First-principles data

When polar orthorhombic (Pca21) ZrO2 with Ce on 6.25% of the cation sites ((001) film at -2% biaxial strain, one quasi-random Zr30Ce2O64 cell, lowest unconstrained path found for polarization reversal in 32 formula units) is calculated with r2SCAN+rVV10, the V‡ per cation site is 33.50 Å³ and the computed band gap (at the transition state) is 2.58 eV.
We ran r2SCAN+rVV10 on Mg+Si co-substituted GaN in the zinc blende structure (cation site fractions: Mg 4.17%, Si 4.17%) (0 GPa, Ga44Mg2Si2N48 quasirandom supercell, single configuration) and found that its volume per cation site is 22.52 Å³.
We ran r2SCAN+rVV10 on polar orthorhombic (Pca21) HfO2 with Lu on 6.25% of the cation sites and compensating vacancies on 1.56% of the O sites (stress-free, one quasi-random Hf30Lu2O63 cell) and found that its volume per cation site is 33.37 Å³ and its mean polar displacement of the anions from their fluorite sites is 0.273 angstrom.
We ran r2SCAN+rVV10 on polar orthorhombic (Pca21) HfO2 with Al on 12.5% of the cation sites and compensating vacancies on 3.12% of the O sites (stress-free, one quasi-random Hf28Al4O62 cell) (remark: a more distorted form of the stress-free polar phase is lower) and found that its volume per cation site is 32.80 Å³ and its mean polar displacement of the anions from their fluorite sites is 0.199 angstrom.
We ran r2SCAN+rVV10 on polar orthorhombic (Pca21) ZrO2 with Ti on 6.25% of the cation sites (stress-free, one quasi-random Zr30Ti2O64 cell) and found that its volume per cation site is 33.62 Å³ and its mean polar displacement of the anions from their fluorite sites is 0.280 angstrom.
We ran r2SCAN+rVV10 on Pca21 La:HfO2 (6.25% La on the cation sublattice, 1.56% compensating V_O on the O sublattice, dopants filling adjacent (001) cation planes in sequence) (stress-free Hf30La2O63 supercell, uniform ferroelectric switching through the tetragonal phase) (remark: the tetragonal structure is distorted) and found that its V‡ per cation site is 34.11 Å³ and its computed band gap (at the transition state) is 4.26 eV.
When polar o-HfO2 with 25% of the cations replaced by Ce (fully relaxed at zero stress, one Hf24Ce8O64 special quasirandom structure, uniform switching path that exchanges the polar and spacer layers) is calculated with r2SCAN+rVV10, the V‡ per cation site is 35.07 Å³ and the computed band gap (at the transition state) is 2.40 eV.
We ran r2SCAN+rVV10 on t-phase Hf0.5Zr0.5O2 (P42/nmc) with 3.12% Be (cation-site basis) and 1.56% compensating O vacancies (O-site basis) (in-plane lattice fixed to the polar phase's (111) plane at 0% biaxial strain, most stable orientation of this phase, one Zr16Hf15BeO63 special quasirandom structure) (remark: the tetragonal cell is distorted, and is tetragonal only on average) and found that its volume per cation site is 33.23 Å³ and its mean biaxial stress (tension positive) is -0.1 GPa.
When AlN in the wurtzite structure ((0001) film, -2% biaxial strain, homogeneous polarization switching via the h-BN-like structure) is calculated with r2SCAN+rVV10, the V‡ per cation site is 18.04 Å³, the c/a ratio in the transition-state geometry is 1.481 and the computed band gap (at the transition state) is 4.44 eV.
We ran r2SCAN+rVV10 on wurtzite ZnO with S on 4.17% of the anion sites (stress-free, Zn48O46S2 cell) and found that its volume per cation site is 23.90 Å³, its c/a axial ratio is 1.612 and its mean dimensionless internal parameter, u is 0.3793.
When the antipolar Pbca phase of HfO2 with Gd and Nb substituted on 3.12% and 3.12% of the cation sites, respectively (0 GPa, Hf30GdNbO64 quasirandom supercell, single configuration) is calculated with r2SCAN+rVV10, the volume per cation site is 33.02 Å³.
When t-phase Hf0.5Zr0.5O2 (P42/nmc) with 6.25% Y (cation-site basis) and 1.56% compensating O vacancies (O-site basis) (in-plane lattice fixed to the polar phase's (001) plane at 0% biaxial strain, most stable orientation of this phase, one Hf15Zr15Y2O63 special quasirandom structure) is calculated with r2SCAN+rVV10 (remark: the tetragonal cell is distorted, and is tetragonal only on average), the volume per cation site is 33.87 Å³ and the mean biaxial stress (tension positive) is 1.3 GPa.
We ran r2SCAN+rVV10 on Nb,N-codoped t-Hf0.5Zr0.5O2 (P42/nmc) with 12.5% Nb on the cation sublattice and 6.25% N on the anion sublattice (0 GPa, Hf14Zr14Nb4O60N4 quasirandom supercell, single configuration) and found that its volume per cation site is 33.44 Å³.
When wurtzite-type ZnO with magnesium substituted on 50% of the cation sites (Zn24Mg24O48 SQS (one configuration), (0001) film strained biaxially by +1%, homogeneous +P to -P or reverse switching through the layered hexagonal structure) is calculated with r2SCAN+rVV10, the V‡ per cation site is 21.09 Å³, the c/a ratio in the transition-state geometry is 1.381 and the computed band gap (at the transition state) is 2.69 eV.
We ran r2SCAN+rVV10 on Pca2₁ ZrO2 with 12.5% Bi on cation sites, compensated by vacancies on 3.12% of O sites (0 GPa, one Zr28Bi4O62 quasirandom supercell, lowest of the unconstrained ferroelectric switching paths found, 32 formula units) and found that its V‡ per cation site is 34.66 Å³ and its computed band gap (at the transition state) is 2.92 eV.
When polar orthorhombic (Pca21) HfO2 with Ti on 6.25% of the cation sites ((001) film at -1% biaxial strain, one quasi-random Hf30Ti2O64 cell, lowest unconstrained path found for polarization reversal in 32 formula units) is calculated with r2SCAN+rVV10, the V‡ per cation site is 32.47 Å³ and the computed band gap (at the transition state) is 3.43 eV.
When Pca2_1 ZrO2:(La,Ge) with 6.25% La and 3.12% Ge on the cation sublattice and 1.56% charge-compensating V_O on the O sublattice (0 GPa, Zr29La2GeO63 quasirandom supercell, single configuration) is calculated with r2SCAN+rVV10, the volume per cation site is 34.60 Å³ and the mean polar displacement of the anions from their fluorite sites is 0.232 angstrom.
When tetragonal ZrO2:Sc,Nb (P42/nmc, 3.12% Sc and 3.12% Nb relative to all cations) (0 GPa, Zr30ScNbO64 quasirandom supercell, single configuration) is calculated with r2SCAN+rVV10, the volume per cation site is 33.51 Å³.
When layered hexagonal (held flat) AlN with Mg on 12.5% of the cation sites and Sn on 12.5% of the cation sites (stress-free, one quasi-random Al36Mg6Sn6N48 cell) is calculated with r2SCAN+rVV10, the volume per cation site is 21.05 Å³ and the c/a axial ratio is 1.274.
We ran r2SCAN+rVV10 on wurtzite GaN with Sc on 16.7% of the cation sites ((0001) film at +3% biaxial strain, one quasi-random Ga40Sc8N48 cell, uniform polarization reversal through the layered hexagonal structure) and found that its V‡ per cation site is 22.58 Å³, its c/a ratio in the transition-state geometry is 1.410 and its computed band gap (at the transition state) is 2.07 eV.
We ran r2SCAN+rVV10 on Mg-Ti co-doped wurtzite Al0.67Sc0.33N with 8.33% Mg and 8.33% Ti on the cation sites (0 GPa, one Al24Sc16Ti4Mg4N48 quasirandom supercell, lowest of the unconstrained ferroelectric switching paths found, 48 formula units) and found that its V‡ per cation site is 22.87 Å³, its c/a ratio in the transition-state geometry is 1.335 and its computed band gap (at the transition state) is 1.45 eV.
When (La, Nb) co-doped monoclinic ZrO2 (P21/c) with 6.25% La and 6.25% Nb on the cation sites (in-plane lattice fixed to the polar phase's (001) plane at -2% biaxial strain, most stable orientation of this phase, one Zr28La2Nb2O64 special quasirandom structure) is calculated with r2SCAN+rVV10, the volume per cation site is 35.03 Å³ and the mean biaxial stress (tension positive) is -7.9 GPa.
We ran r2SCAN+rVV10 on cation–anion codoped Pca2₁ HfO2 (Y on 6.25% of cation sites, F on 3.12% of anion sites) (fully relaxed at zero stress, one Hf30Y2O62F2 special quasirandom structure, uniform switching path that exchanges the polar and spacer layers) (remark: another path to the same state is lower) and found that its V‡ per cation site is 35.53 Å³ and its computed band gap (at the transition state) is 5.40 eV.
We ran r2SCAN+rVV10 on HfO2 + 18.8 at.% Si (cation basis), orthorhombic Pbca, antipolar (0 GPa, Hf26Si6O64 quasirandom supercell, single configuration) and found that its volume per cation site is 32.04 Å³.